DFT results

At the PET-OMAD-S+D3(BJ) (machine-learned potential) level, monoclinic Mg₄Zn₂S₄TeSe [Cm, No. 8] shows a shear modulus (Hill average) of 17.94 GPa, a Young's modulus (Hill average) of 48.88 GPa, a highest zone-centre vibration of the computed cell of 369.7 cm⁻¹, an energy of mixing from Mg2ZnS2Se and Mg2ZnS2Te in the Cmc21 structure of 3.989 meV/atom, a Poisson's ratio (Hill average) of 0.362 and a longitudinal speed of sound in a polycrystal of 4.922 km/s.